First-principles data

| crystal | space group | case | method | remark | ΔHf [eV per atom] | expt. |
|---|---|---|---|---|---|---|
| Ag7AuCuSn2 | Cm | - | r2SCAN+SOC | doubtful: it includes the strain energy of another functional's geometry | 0.03 | - |
| Pd3Ge | Pnma, No. 62 | - | GGA-PBEsol | - | -0.48 | - |
| SnZn5Sc6 | Cmmm, No. 65 | - | PET-MAD-S 1.6 (machine-learned potential) | - | -0.47 | - |
| Au2ZrMg3 | Pmc21, No. 26 | - | GGA-PBEsol | - | -0.46 | - |
| RuCrNb2 | P4/mmm, No. 123 | - | r²SCAN | - | -0.16 | - |
| Ru2Os7As6 | R3, No. 146 | - | r²SCAN | - | 0.33 | - |
| InPtRhHf | I-4m2, No. 119 | - | r²SCAN | - | -0.87 | - |
| Ni5Si2 | Cccm, No. 66 | - | HSE | doubtful: it includes the strain energy of another functional's geometry | -0.44 | Ni5Si2 (P321): formation enthalpy = -302 kJ/mol (298 K) |
| AlRu4Ti5 | P4/mmm, No. 123 | - | HSE | doubtful: it includes the strain energy of another functional's geometry | -0.85 | - |
| PtBa2As2 | C2/m, No. 12 | - | GGA-PBEsol | - | -1.01 | - |
| Cd8Mg2S6Te3Se | Pm, No. 6 | - | PBEsol+D3(BJ) | doubtful: it includes the strain energy of another functional's geometry | -0.58 | - |
| K3BP2 | C2/c, No. 15 | - | r2SCAN+D3(BJ) | doubtful: it includes the strain energy of another functional's geometry | -0.55 | - |
| InAu4Sr2Si3 | P-4m2, No. 115 | - | r2SCAN-L | - | -0.43 | - |
| Ti3VC2N2 | C2/m | - | r2SCAN+D3(BJ) | - | -1.39 | - |
| Cd3HgSe4 | Amm2 | - | MS2 | - | -0.47 | - |
| La6Te3SeS2 | C2/m, No. 12 | - | GGA-PBEsol | - | -1.88 | - |
| Sc2As | P4/nmm | - | r2SCAN+D3(BJ)-ATM | - | -1.16 | - |
| In2Ag2Au3 | C2/m, No. 12 | - | GGA-PBEsol | - | -0.12 | - |
| L12 PdCu3 | Pm-3m | - | mBEEF | doubtful: it includes the strain energy of another functional's geometry | -0.12 | - |
| Ni2RhBa2 | R-3m, No. 166 | - | SevenNet-0 (machine-learned potential) | - | -0.24 | - |
| Zn2MgSSe2 | I-4m2, No. 119 | - | DFT-LDA | doubtful: it includes the strain energy of another functional's geometry | -0.89 | - |
| ZnMgCd2Y4As4O4 | I-42m, No. 121 | - | GGA-PBEsol | - | -1.84 | - |
| InGaNb2O8 | P2 | - | OFR2 | - | -2.40 | - |
| CaBSi | P-6m2, No. 187 | - | PET-OMat-S (machine-learned potential) | - | -0.36 | - |
| Cu4PdAg7Ta4 | I4mm, No. 107 | - | GGA-PBEsol | - | 0.15 | - |
| VTi2HfSe8 | P2/m, No. 10 | atomically thin sheet, 1-layer-thick film | r²SCAN | doubtful: it includes the strain energy of another functional's geometry | -1.20 | - |
| Ir4CrV3Ti8 | Pm-3m, No. 221 | - | WC | doubtful: it includes the strain energy of another functional's geometry | -0.54 | - |
| Ni4PdFe4Mn | P4mm, No. 99 | - | HSE | doubtful: it includes the strain energy of another functional's geometry | -0.16 | - |
| Ta5RhPt4 | P4/mmm | - | r2SCAN+SOC | doubtful: it includes the strain energy of another functional's geometry | -0.64 | - |
| Ag3Y2Ba | P4/mmm, No. 123 | - | HSE | doubtful: it includes the strain energy of another functional's geometry | -0.27 | - |
| AlAuV4C2 | P-6m2, No. 187 | - | PET-MAD-S 1.6 (machine-learned potential) | - | -0.53 | - |
| CoMg2Br6 | P-31m, No. 162 | atomically thin sheet, 1-layer-thick film | r2SCAN+rVV10 | - | -1.50 | - |